{"formula": "Cs2AgCl4", "sg": "I4/mmm, #139", "xc": "vdW-DF3-opt2", "net magnetization [μB per atom]": 0.00}
{"formula": "MoRuP2", "sg": "P6_3/mmc, #194", "xc": "r²SCAN", "formation energy from the elements [eV per atom]": -0.57}
{"formula": "Ti4AlSi7", "sg": "I-4m2, #119", "xc": "r²SCAN", "current spin polarization P (majority minus minority) [%]": 0.0, "minimum plasma energy ħω_p over all directions [eV]": 1.69, "plasma frequency maximized over polarization directions [eV]": 2.84, "electron mean free path–resistivity product λρ_0 [10⁻¹⁶ Ω m²]": 29.3, "ρ × λ (best axis) [10⁻¹⁶ Ω m²]": 23.4, "resistivity × electron MFP, worst axis [10⁻¹⁶ Ω m²]": 59.1}
{"formula": "Zr6CuBi2", "sg": "P-62m, #189", "xc": "anisotropic Eliashberg theory in PBEsol", "anisotropic Eliashberg Tc [K]": 0.2}
{"formula": "ScTiGe", "sg": "I4/mmm, #139", "xc": "r²SCAN", "highest magnetic moment on any atom [μB]": 0.91, "saturation magnetization [T]": 0.34, "magnitude of the spin polarization at the Fermi level [%]": 42, "FM stabilisation energy against the most favourable competing order [meV per magnetic atom]": 34}
{"formula": "B1 BeO", "xc": "HSE06", "net magnetization [μB per atom]": 0.00}
{"formula": "YPt2In", "sg": "Fm-3m, #225", "xc": "GGA-PBEsol", "net magnetization [μB per atom]": 0.00}
{"formula": "SrSeBr", "sg": "P21/c", "xc": "r²SCAN", "calculated Kane energy at the minimum direct band gap [eV]": 6.19}
{"formula": "Mg2Ti3CuBi3", "sg": "P6_3/mcm, #193", "xc": "r²SCAN+rVV10", "calculated bandgap energy [eV]": 0.00}
{"formula": "YScTeSe", "sg": "R3m", "xc": "GGA-PBEsol", "Allen–Dynes logarithmic average frequency [meV]": 13.3, "London penetration depth λL in the clean limit [nm]": 74, "intrinsic coherence length ξ0 [nm]": 3522, "λ × mean-squared phonon energy [meV²]": 97}
{"formula": "CoNbTe2", "sg": "Cmce, #64", "xc": "GGA-PBE", "formation energy from the elements [eV per atom]": -0.38}
{"formula": "TaO2(ClO2)", "sg": "C2, #5", "xc": "r²SCAN+rVV10", "volumetric mass density [g/cm^3]": 5.14, "E_hull (compound itself excluded from the hull) [meV/atom]": 266, "cohesion energy [eV per atom]": 5.12}
{"formula": "BaGaSbO", "sg": "P63mc", "xc": "r²SCAN, averaged at 300 K", "direction-averaged hole mass [m_0]": 0.49}
{"formula": "LiRe2", "sg": "P6_3/mmc, #194", "xc": "r²SCAN", "formation energy from the elements [eV per atom]": 0.24}
{"formula": "Pt3PbBi2", "sg": "R-3m, #166", "xc": "r²SCAN+rVV10", "net magnetization [μB per atom]": 0.00}
{"formula": "KBr2(ClO2)", "sg": "C2", "xc": "r²SCAN, of the electrons alone, at long wavelengths", "refraction index": 2.059, "birefringence δ": 1.407}
{"formula": "KPdSb", "sg": "Cmcm", "xc": "r²SCAN", "formation energy from the elements [eV per atom]": -0.57}
{"formula": "LaTiTaO6", "sg": "Pna2_1, #33", "xc": "r²SCAN", "volumetric mass density [g/cm^3]": 6.80, "E_hull (compound itself excluded from the hull) [meV/atom]": -20, "cohesion energy [eV per atom]": 7.21}
{"formula": "C15 TaBe2", "xc": "r²SCAN", "phonon-limited resistivity at 300 K along the most conductive direction (r2SCAN) [uOhm cm]": 28.79, "ρ_max/ρ_min over crystal directions in r2SCAN": 1, "r2SCAN electron-phonon resistivity at 77 K in the Ziman approximation [uOhm cm]": 3.57, "temperature coefficient of the phonon-limited resistivity at 300 K [% per K]": 0.42, "Drude momentum relaxation time at T = 300 K calculated with r²SCAN [fs]": 14.0, "r2SCAN plasma frequency [eV]": 3.48}
{"formula": "CaCuI", "sg": "P-3m1, #164", "xc": "rev-vdW-DF2", "cell volume per atom [Å³ per atom]": 28.9}
{"formula": "SrLaBr5", "sg": "P63/m", "xc": "r²SCAN", "net magnetization [μB per atom]": 0.00}
{"formula": "NaNbO2", "sg": "P-6m2, #187", "xc": "the Bethe-Salpeter equation (on r²SCAN's bands)", "S1 exciton binding energy (BSE) [eV]": 0.219, "energy of the first bright exciton relative to the lowest singlet exciton [meV]": 0.000, "energy difference ΔE between the first non-dark singlet state and the lowest singlet state [meV]": 0.000, "total oscillator strength per unit volume of the lowest-energy bright exciton [per nm³]": 2.23, "oscillator strength of the first bright exciton along its strongest polarization direction [per nm³]": 3.3, "energy of the lowest singlet exciton relative to the lowest triplet [meV]": 77.6}
{"formula": "AsP7", "sg": "Cm, #8", "xc": "rev-vdW-DF2", "cell volume per atom [Å³ per atom]": 19.6}
{"formula": "YFeSi2", "sg": "Cmcm, #63", "xc": "r²SCAN", "calculated bandgap energy [eV]": 0.00}